Computed values

CsCl-type BeNi
functional: r2SCAN meta-GGA
density of states within about 0.2 eV of the Fermi level: 0.469 states/eV per atom
mean Fermi velocity: 4.561 10⁵ m/s
Drude plasma energy (mean over directions): 6.495 eV
resistivity times mean free path, ρλ (mean over directions): 6.929 10⁻¹⁶ Ω m²